{"formula": "Pd adatom on the Fe2P-type Pd2Si(11-20) surface with Pd termination", "case": "ideal cut, lowest-energy termination", "xc": "r2SCAN", "remark": "not checked against measurements; this ideal face wouldn't be stable in equilibrium; the crystal distorts easily, so it may depend on the cell", "magnitude of the imaginary frequency at the saddle point, along [001] [THz]": 1.3}